Calculated properties

At the PBE0@PBE level, ZrGeSi2O8 (P2/m) shows a calculated minimum vertical band gap of 4.174 eV. At the PBEsol level, B2 ScAl ((001) biaxial strain, ε = -1%) shows a ρ of 3.208 g/cm^3, a nearest-neighbor distance averaged over all atoms of 2.892 Å, a shortest Sc–neighbor distance in the first coordination shell of 2.892 Å, a longest Sc bond length in the first coordination shell of 2.892 Å and an ε_⊥ (normal to the (001) plane) of 1.570 %. At the GFN1-xTB (tight binding) level, ordered GaP0.5As0.5 (Pmn2_1) shows an average volume per atom of 23.2 Å³/atom. At the HSE06 level, Cu2ZnGeTe4 (I-4) ((001) biaxial strain, ε = -1.6%) shows a calculated bandgap energy of 0.51 eV. At the PET-MAD-S 1.6 (machine-learned potential) level, ordered Ga0.25Al0.75Sb (P-4m2) (external pressure of 4 GPa) shows an average volume per atom of 27.4 Å³/atom. At the PBEsol+SOC level, GeRuSe4 (Cmmm) shows a density of electronic states g(E) within roughly 0.2 eV on either side of the Fermi level of 0.836 states/eV per atom. According to PBE+U, ordered Ba0.5Sr0.5TiO3 (Fm-3m) ((110) biaxial strain, ε = +2.4%) has an average volume per atom of 13.5 Å³/atom. At the HSE06@PBE level, GeO2 (I-4m2) ((100) biaxial strain, ε = +1%) shows a calculated bandgap energy of 5.20 eV. In the lab, unstrained GeO2 (rutile, P42/mnm) shows a band gap of 4.68 eV. At the PET-OMAD-S (machine-learned potential) level, ScNbO4 (P-4m2) shows an average volume per atom of 10.4 Å³/atom. According to PBEsol, anatase-type ZrO2 (+1.5% [001] uniaxial strain) has an avg. transverse strain ε_T of -0.489 %. According to PBEsol, a 2D form of NbCoTe2 has an a of 6.247 Å, a cell length b of 7.624 Å, a nearest-neighbor distance averaged over all atoms of 2.520 Å, a distance between the outermost atomic planes of 4.667 Å, a shortest Co–neighbor distance in the first coordination shell of 2.451 Å and a longest Co bond length in the first coordination shell of 2.847 Å. According to vdW-DF-cx, Hf2NbTi5Si8 (Pmm2) (+2.4% biaxial strain in the (010) plane) has a density of electronic states g(E) within roughly 0.4 eV on either side of the Fermi level of 0.576 states/eV per atom.